Formula, Space group, Case, Functional, Remark, Result
isolated system of one neutral oxygen atom and one neutral selenium atom, -, "lowest state identified, atoms colliding head-on, vs. initial relative kinetic energy", scalar-relativistic ωB97M-V, not checked against measurements, minimum interatomic separation R_min in a collision at 1000 eV 0.4092 Å; minimum interatomic separation R_min in a collision at 3000 eV 0.2637 Å
"F-doped amorphous In-Ga-O (one F_O, In:Ga = 1:1)", -, "in place of an O atom that was bonded to Ga at 1.84 and 1.86 Å and In at 2.08 Å, Fermi level at the bottom of the conduction band, with 1/2 F2 and 1/2 O2 as references", HISS, a learned potential made the glass; not checked against measurements; one site in one model, E_f (q = +1) -0.49 eV
NO-covered Ru(10-11), -, periodic surface cell of 0.93 square nanometres, r2SCAN+rVV10//rev-vdW-DF2, -, mean adsorption energy per adsorbate at 11.9 per nm² (negative values mean binding) -2.77 eV; mean adsorption energy per adsorbate at 13.0 per nm² (negative values mean binding) -2.69 eV; mean adsorption energy per adsorbate at 15.1 per nm² (negative values mean binding) -2.51 eV
gas-phase ion-pair formation e⁻ + Ni(NMe2)2 → Ni(NMe2)⁺ + NMe2⁻ + e⁻, -, -, PBE0-D3(BJ)//ωB97X-D3(BJ), not checked against measurements; a ground state's spin is unsure, reaction threshold energy from thermochemistry at 0 K 9.15 eV
LiCa2Ge3, Pnnm, "r2SCAN structure, axes c < a < b", r2SCAN + Boltzmann transport with a constant relaxation time, "this method missed its lab check on Hall coefficients for a constant mean free path; so anisotropic that a polycrystal's value can lie far from the mean; numerically unsure, as it hardly conducts in one direction", "ordinary low-field Hall coefficient RH for B ∥ a at 295 K (negative for electrons) 4.22 ×10⁻¹⁰ m³/C; normal Hall coefficient at 295 K (low field along b, negative for n-type conduction) 12.9 ×10⁻¹⁰ m³/C; ordinary Hall coefficient R0 in the low-field limit (T = 295 K, H ∥ c, negative for electrons) 12.8 ×10⁻¹⁰ m³/C; direction-averaged initial slope dρ_H/dB of the ordinary Hall resistivity at 295 K (negative if electron-like) 9.97 ×10⁻¹⁰ m³/C"
otherwise hydrogen-covered silicon (110) surface, -, "reaction Si3H8(g) → SiH(SiH3)2* + H* (dissociative adsorption) at two top atoms that surface each other across a trough (bare Si and bare Si), 1.25 nm² simulation cell", r2SCAN+rVV10, not checked against measurements, E_ads before reaction (negative = bound) -0.33 eV; E_rxn (product vs. separated reactants) -2.58 eV
dissociation of SiH2I2* into SiHI2* and H* on the Si-terminated CoSi2(111) surface precovered with 16.1 Si atoms/nm², -, periodic surface cell of 1.12 square nanometres, r2SCAN+rVV10//rev-vdW-DF2, the same calculation in rev-vdW-DF2 missed its lab check on clean surfaces' barriers, energy barrier for the surface reaction from the adsorbed initial state 0.46 eV; reverse Ea relative to isolated adsorbed products 1.53 eV; apparent activation energy relative to the gas-phase reactant -0.06 eV
V_O in amorphous In-Ga-Zn-O (In:Ga:Zn = 10:1:1 at. ratio), -, 177-atom model no. 7, HSE06 + transition-state theory with r2SCAN prefactors, a learned potential made the glass; not checked against measurements; the highest saddle's energy is only estimated; corrected for the glass's own relaxation, log10 of the defect diffusion coefficient in cm²/s for charge state +2 at 100 °C -17.5; log10 of the defect diffusion coefficient in cm²/s for charge state +2 at 200 °C -14.3; log10 of the defect diffusion coefficient in cm²/s for charge state +2 at 300 °C -12.3; log10 of the defect diffusion coefficient in cm²/s for charge state +2 at 400 °C -10.8
clean AlN(000-1)-(2×2) with Al adatoms, -, "reaction H2(g) → H* + H* (dissociative adsorption; H goes to the Al adatom and H to the N rest atom) at an adatom and the nearest rest atom (bare Al and bare N), 1.00 nm² simulation cell", r2SCAN+rVV10, -, "ZPE shift of the forward reaction barrier, from the adsorbed state -0.03 eV; ZPE correction to the apparent activation barrier, measured from the separated reactants 0.06 eV; zero-point correction to E_ads before reaction 0.10 eV; zero-point vibrational energy (ZPVE) correction to the reaction energy of the product relative to the separated reactants 0.22 eV"
AlOF in the amorphous phase, -, "reaction Al* + TMEDA(g) → Al(TMEDA)* (TMEDA = tetramethylethylenediamine) at a top Al atom (originally bonded to 4 F and 2 O), restructured surface, 1.39 nm² supercell", ωB97M-V//r2SCAN+rVV10, not checked against measurements; a state may be metastable; one site of one small amorphous model, ligand uptake energy (negative = exothermic) -1.79 eV
bare Cu(111), -, "surface Cu atom (bonded to H and 9 Cu, and to Si of the adsorbate; 0.1 Å above the adsorbate-free surface's top heavy atom; one of 2 alike) beside intact adsorbed SiH3(NiPr2), coverage 1.14 per nm²", RPBE ΔSCF on r2SCAN+rVV10 geometries, "its lab check passed, but had no case like this; at best metastable, as a reacted form is lower", "Cu 2p3/2 core-level binding energy (CLBE, Fermi-level reference, aligned to one measured peak) 933.31 eV; Cu 2p3/2 BE shift from the substrate signal 0.50 eV"
one Sc atom on free-standing monolayer h-BN with a six-atom hole (one ring), -, -, r2SCAN+rVV10, "not checked against measurements; the atom falls into the opening, which then holds it; leaving the opening costs more", activation energy for penetration of the sheet from the site where it lands 0.00 eV
alpha-quartz silicon dioxide, -, "complex formed by aluminum replacing silicon and interstitial hydrogen (Al_Si–H_i), charge -1, spin 1/2, about C1 symmetry, nucleus: H with 6 O at 2.24 to 2.48 Å, 1 Al at 2.44 Å and 1 Si at 2.53 Å, part of the defect and with the most spin", DD-PBE0 on HSE06 geometries, this charge is never the stable one, ¹H Fermi contact coupling 1444 MHz; ¹H anisotropic hyperfine constant b (A∥ = a + 2b) 2.21 MHz; spin density integrated over the atom's Voronoi cell 0.840 electrons
wurtzite GaN alloyed with Y at 16.7% of the cation sites, -, "(0001) growth plane, +2% biaxial strain, one quasi-random Ga40Y8N48 simulation cell, free of domain walls", LDA, not checked against measurements, piezoelectric stress coefficient e33 1.84 C/m²; piezoelectric stress coefficient e31 -0.48 C/m²; piezoelectric stress coefficient e15 -0.24 C/m²; effective e31 of a clamped film -1.25 C/m²
the reaction SiH3I* → SiH3* + I* on Si-terminated TaSi2(10-12), -, -, optB88-vdW//rev-vdW-DF2, not checked against measurements; the surface itself rearranges, reaction energy for separately adsorbed reactants and products -1.39 eV
the gas-phase dissociative electron attachment e⁻ + ReS → Re + S⁻, -, -, CCSD(T)//ωB97X-D3(BJ), not checked against measurements; a ground state's spin is unsure, reaction threshold energy from thermochemistry at 0 K 1.56 eV
reaction 9 NiSi2(s) + Ni(tmeda)Cl2(g) → 1/2 Si3N4(s) + 10 NiSi(s) + 6 SiC(s) + 1/2 SiCl4(g) + 8 H2(g), -, tmeda: tetramethylethylenediamine, rev-vdW-DF2, "this method missed its lab check, putting depositions too far uphill", "reaction energy from total electronic energies -7.24 eV; ΔrG at 200 °C, pi = 1 bar for every gas -12.92 eV; ΔrG at 300 °C, pi = 1 bar for every gas -13.72 eV; ΔrG at 400 °C, pi = 1 bar for every gas -14.54 eV"
bare MgO (100) substrate, -, "C atom (in C2H3O2; bonded to 2 O and C) of reacted acetic acid (split into C2H3O2 (on Mg) and H (on O)), coverage 0.71 × 10¹⁴ cm⁻²", HSE06 ΔSCF on r2SCAN+rVV10 geometries, "not checked against measurements; other products may be lower; less sure, as electrons probably drifted into a level that the hole pulls down", C 1s binding energy minus that of C bonded to 2 O and C in gaseous AcOH -2.36 eV
organosilicate glass (SiCOH) with one methyl group to three Si (modelled as Si30C10O55H30), -, "one CH4 molecule, at one cell's bottleneck, centred 1.74 Å from the nearest atom of the undisturbed glass, closest contact H to H 2.02 Å", PBE0-D3(BJ) on r2SCAN+rVV10 geometries, not checked against measurements; the glass is a bond-switching model, "energy barrier for permeation from the gas phase to the highest saddle point on the most favourable path through the glass 0.06 eV; overall diffusion barrier along the optimal minimum-energy path (MEP) through the glass, referenced to the lowest-energy site 0.35 eV"
amorphous InZnO_x (In/Zn = 1/2), -, "In atom (bonded to 5 O; 2.62 Å from the defect) at an O vacancy (charge +2; the missing O was bonded to 3 In and 2 Zn; nearest metals Zn at 2.2 Å, In at 2.4 Å, In at 2.4 Å, Zn at 2.4 Å and In at 2.6 Å)", r2SCAN, "such values missed their lab check, which had only other elements; a learned potential made the glass", ¹¹⁵In NMR quadrupolar coupling parameter C_Q 215 MHz; electric-field-gradient (EFG) asymmetry η 0.74
"loss of one H atom from adsorbed AlH3 to the Al/Ni-terminated NiAl(110) surface, leaving AlH2* and H*", -, -, RPBE//rev-vdW-DF2, -, energy barrier for the surface reaction from the adsorbed initial state 0.01 eV; apparent activation energy relative to the gas-phase reactant -1.61 eV
amorphous 4:1:1 indium-gallium-zinc oxide, -, "O atom (neighbours Ga at 1.84 Å (which has 4 O), Ga at 1.97 Å (4 O), In at 2.15 Å (5 O), Zn at 2.43 Å (4 O); 2.61 Å from the defect) at interstitial H (charge 0; as H on metal; nearest metals Zn at 1.8 Å, Zn at 2.3 Å, Zn at 2.3 Å, Ga at 2.3 Å and Ga at 2.5 Å)", r2SCAN, a learned potential made the glass; the structure isn't a minimum in HSE06; this form is never the stable one in HSE06, ¹⁷O isotropic hfcc -21.4 MHz; ¹⁷O hyperfine principal value (smallest in magnitude) -11.3 MHz; oxygen-17 principal hyperfine parameter A of intermediate magnitude -11.5 MHz; largest-magnitude principal value of the ¹⁷O hyperfine tensor -41.2 MHz
isolated system of one neutral argon atom and one neutral tin atom, -, "most stable electronic state found, E = 0 for the dissociated atoms", scalar-relativistic PBE0, not checked against measurements, interaction potential at an internuclear distance of 2 Å 3.548 eV; interaction potential at an internuclear distance of 2.2 Å 1.640 eV; interaction potential at an internuclear distance of 2.4 Å 0.726 eV; interaction potential at an internuclear distance of 2.6 Å 0.294 eV; interaction potential at an internuclear distance of 2.8 Å 0.096 eV; interaction potential at an internuclear distance of 3 Å 0.012 eV
aqueous Ge-Si scission with OH⁻ as the etching species (Ge(SiH3)2F-SiH3 cluster for SiGe), -, "3 additional explicit water molecules, 1 M etchant, associative mechanism", r2SCAN-D4/SMD//B3LYP-D4, this method missed its lab check; ωB97M-V's barriers for Ge and SiGe are far above those from measured etch rates, "overall free-energy barrier ΔG‡ (25 °C, largest climb from the reactants or any earlier minimum) 120.6 kJ mol⁻¹; log10 k (Eyring, per bond, k in s⁻¹, 25 °C, 1 M etchant) -8.3"